Computed values

| Crystal | Functional | Remark | Result |
|---|---|---|---|
| HI on Al-terminated D0₂₃-ZrAl3(110) | rev-vdW-DF2 | some starts fell apart, so it may be short-lived | adsorption zero-point energy difference, adsorbed minus free state -0.01 eV; total net Bader charge summed over the adsorbate atoms -0.25 e; adsorption-induced work function change at a coverage of one adsorbate per 1.47 nm² 0.24 eV; highest harmonic wavenumber of the adsorbate 1140 cm⁻¹ |
| Al(CH3CH(CH2)CH3)3 adsorbed on Al/Cu-terminated η2-CuAl(001) (axes b < c < a) | rev-vdW-DF2 | a pose with a barely broken bond is lower; some starts fell apart, so it may be short-lived | adsorption zero-point energy difference, adsorbed minus free state 0 eV; total net Bader charge summed over the adsorbate atoms -0.28 e; adsorption-induced work function change at a coverage of one adsorbate per 1.48 nm² -0.22 eV; highest harmonic wavenumber of the adsorbate 3002 cm⁻¹ |
| NO on the Al-terminated (100) surface of NiAl | rev-vdW-DF2 | - | adsorption zero-point energy difference, adsorbed minus free state 0.04 eV; total net Bader charge summed over the adsorbate atoms -2.46 e; adsorption-induced work function change at a coverage of one adsorbate per 1.0 nm² 0.21 eV; highest harmonic wavenumber of the adsorbate 563 cm⁻¹ |
| CH3NCH2 on the Al-terminated (10-11) surface of Ni2Al3 | rev-vdW-DF2 | - | adsorption zero-point energy difference, adsorbed minus free state 0.04 eV; total net Bader charge summed over the adsorbate atoms -1.56 e; adsorption-induced work function change at a coverage of one adsorbate per 1.21 nm² -0.18 eV; highest harmonic wavenumber of the adsorbate 2961 cm⁻¹ |
| SiF3N(CH3)2 adsorbed on Si-terminated ZrSi2(021) (axes c < a < b) | rev-vdW-DF2 | - | adsorption zero-point energy difference, adsorbed minus free state 0.02 eV; total net Bader charge summed over the adsorbate atoms -0.03 e; adsorption-induced work function change at a coverage of one adsorbate per 0.92 nm² -0.41 eV; highest harmonic wavenumber of the adsorbate 3022 cm⁻¹ |
| HCOOH/Pt(111) adsorption system | rev-vdW-DF2 | - | adsorption zero-point energy difference, adsorbed minus free state 0 eV; total net Bader charge summed over the adsorbate atoms 0.06 e; adsorption-induced work function change at a coverage of one adsorbate per 1.29 nm² -0.60 eV; highest harmonic wavenumber of the adsorbate 2997 cm⁻¹ |
| CH2CF2 adsorbed on Ir(100) | rev-vdW-DF2 | - | adsorption zero-point energy difference, adsorbed minus free state 0.01 eV; total net Bader charge summed over the adsorbate atoms -0.27 e; adsorption-induced work function change at a coverage of one adsorbate per 1.19 nm² 0.01 eV; highest harmonic wavenumber of the adsorbate 3040 cm⁻¹ |
| HfI4 adsorbed on HfN(100) exposing both Hf and N atoms | rev-vdW-DF2 | - | adsorption zero-point energy difference, adsorbed minus free state 0.02 eV; total net Bader charge summed over the adsorbate atoms -0.86 e; adsorption-induced work function change at a coverage of one adsorbate per 1.03 nm² 0.88 eV; highest harmonic wavenumber of the adsorbate 159 cm⁻¹ |